{"compound": "Ca2Zn3InGa4", "space_group": "P-4m2", "system": "neutral Ca vacancy, 30-atom cell, from the pure elements", "method": "HSE06", "remark": "doubtful: it includes the strain energy of another functional's geometry", "E_f [eV]": 2.91}
{"compound": "Y6BiSe5", "space_group": "C2/m", "system": "neutral N interstitial, 36-atom cell, from the pure elements", "method": "PET-OMat-S (machine-learned potential)", "E_f [eV]": -1.50}